Computed values

Hf5Sb3 (P63/mcm) was studied in DFT-r2SCAN, where its density equals 12.08 g/cm^3, its energy above the convex hull of competing phases equals 64 meV atom⁻¹, its atomisation energy per atom equals 5.42 eV atom⁻¹ and its electronic DOS g(E_F) equals 0.89 per eV per atom.
Within r2SCAN+rVV10, Cs2AuTl2In4 (I4/mmm) is found to have a Wulff-averaged surface energy of 0.25 J m⁻², a percentage area of the main crystallographic form in the equilibrium habit of 55 %, a flatness of the minimum-surface-energy crystal shape of 2.28, an elongation of the Wulff shape of 1 and a formation energy of a 5 nm nanoparticle of -0.153 eV atom⁻¹.
Within r2SCANh, AuAl31As31I (R3m) is found to have a computed E_gap of 1.44 eV.
Within DFT-r2SCAN, the (102) facet of Hf2GeSi3 (Amm2) is found to have an E_surf of 1.28 J m⁻².
Within DFT-r2SCAN, W7Fe8RuSi8 (F-43m) is found to have a density of 10.26 g/cm^3, an energy above the convex hull of competing phases of 159 meV atom⁻¹ and an atomisation energy per atom of 5.83 eV atom⁻¹.
Within DFT-r2SCAN, the (10-12) facet of hexagonal InGaO3 is found to have an E_surf of 1.42 J m⁻².
Within DFT-HSE06, Nb6Si2O11 (P-3m1) is found to have a computed lowest direct bandgap of 0.80 eV.
Within r2SCAN+rVV10, the (10-1) surface of AsSBr (P21/c) is found to have an E_surf of 0.17 J m⁻².
TmAgSi (P-62m) was studied in DFT-r2SCAN, where its atomic volume equals 19.2 Å3/atom.
LaCuOTe (P4/nmm) was studied in DFT-HSE06, where its computed lowest direct bandgap equals 2.21 eV and its computed band-gap energy (incl. SOC) equals 1.98 eV. As measured, LaCuOTe (P4/nmm) has a band gap of 2.3 eV (ZrCuSiAs type, direct) and a band gap of 2.31 eV (P4/nmm, 298 K, bulk).
Cs2NiTeS2 (P21/m) was studied in r2SCAN+rVV10, where its ΔH_f equals -0.85 eV atom⁻¹.
Within DFT-r2SCAN, RhIr4Cd2SiB2 (P4/mbm) is found to have an atomic volume of 13.1 Å3/atom.
Ca3Ga2Hf2SiO12 (I4_1/acd) was studied in DFT-r2SCAN, where its magnetization M equals 0.00 μB per atom.
La4Pd2ThTe8 (C2) was studied in r2SCAN+rVV10, where its density equals 7.23 g/cm^3, its energy above the convex hull of competing phases equals 26 meV atom⁻¹ and its atomisation energy per atom equals 5.04 eV atom⁻¹.
Within r2SCAN+rVV10, CsY3F10 (Fm-3m) is found to have a computed E_gap of 7.83 eV.
Within DFT-r2SCAN, Ti5Pt2B8 (Immm) is found to have a density of 7.98 g/cm^3, an energy above the convex hull of competing phases of 46 meV atom⁻¹, an atomisation energy per atom of 6.66 eV atom⁻¹ and an electronic DOS g(E_F) of 0.23 per eV per atom.